Compound	System	Functional	Remark	Result
hydroxylated α-cristobalite SiO<sub>2</sub>(101) with 4.9 single silanols per nm²	reaction O-Hf(OEt)3* → O-Hf(OH)(OEt)2* + CH2=CH2 (alkene elimination; following O-H* + Hf(OEt)4 → O-Hf(OEt)3* + EtOH; the grafted Hf is bonded to one O and one OH of the surface), periodic surface cell, 1.63 nm²	transition-state theory on HSE06-D3(BJ)//r2SCAN+rVV10	not checked against measurements	log10 of the rate constant of crossing the barrier in s⁻¹ (from an intermediate, 100 °C) -16.6; log10 of the rate constant of crossing the barrier in s⁻¹ (from an intermediate, 200 °C) -10.4; log10 of the rate constant of crossing the barrier in s⁻¹ (from an intermediate, 300 °C) -6.3; log10 of the rate constant of crossing the barrier in s⁻¹ (from an intermediate, 400 °C) -3.4
Si(001)-(2×1), bare except at the reaction site	reaction SiH3* → SiH2* + H* (decomposition of an adsorbed fragment; the group's H moves to a surface Si atom that is three or more bonds from its site, and its Si atom bonds to a surface Si atom that is two bonds from its site) at the two atoms of one dimer (Ge-SiH3 and Ge-H), periodic surface cell, 2.36 nm²	transition-state theory on rev-vdW-DF2//r2SCAN+rVV10	r2SCAN+rVV10 missed its lab check on barriers; a bare dimer is flat rather than buckled in some state; a lower path may exist; a spin crossing wasn't calculated	log10 of the rate constant of crossing the barrier in s⁻¹ (400 °C) 5.8; log10 of the rate constant of crossing the barrier in s⁻¹ (600 °C) 7.4; log10 of the rate constant of crossing the barrier in s⁻¹ (800 °C) 8.3; log10 of the rate constant of crossing the barrier in s⁻¹ (1000 °C) 9.0
otherwise H-covered Si(001)-2×1, strained by +1.5% in its plane	reaction Cl* + H* → HCl(g) (recombinative desorption) at neighbouring atoms of two dimers in one row (Si-Cl and Si-H), 2.44 nm² cell	transition-state theory on r2SCAN+rVV10	this method missed its lab check on barriers; a lower path may exist; the products lie above the transition state	log10 of the rate constant of crossing the barrier in s⁻¹ (400 °C) -8.0; log10 of the rate constant of crossing the barrier in s⁻¹ (600 °C) -3.0; log10 of the rate constant of crossing the barrier in s⁻¹ (800 °C) 0.2; log10 of the rate constant of crossing the barrier in s⁻¹ (1000 °C) 2.4
stepped 4H-SiC(000-1) surface with bilayer steps, H-terminated except at the reaction site	reaction CH3* + H* → CH2* + H2(g) (elimination from an adsorbed fragment; the group's H leaves with the other site's H, and its C atom bonds to that site) at an atom of a step's edge and a top atom bonded to it (Si-CH3 and C-H), periodic surface cell, 2.62 nm²	transition-state theory on HSE06-D3(BJ)//r2SCAN+rVV10	not checked against measurements	log10 of the rate constant of crossing the barrier in s⁻¹ (1100 °C) -1.7; log10 of the rate constant of crossing the barrier in s⁻¹ (1350 °C) 0.9; log10 of the rate constant of crossing the barrier in s⁻¹ (1600 °C) 2.8